Computed values

[HSEsol] CuAlSnS4 in P222: heat of formation = -0.72 eV per atom
[r²SCAN] LiMgNbRu in #216: atomic volume = 15.4 Å^3/atom
[r²SCAN] YAcS3 in #63: volumetric mass density = 5.32 g/cm³, signed distance to the hull of all other phases (positive above) = -6 meV atom⁻¹, cohesive energy (E_coh) = 5.80 eV per atom
[r²SCAN+U] CoMnF6 in #149: heat of formation = -2.47 eV per atom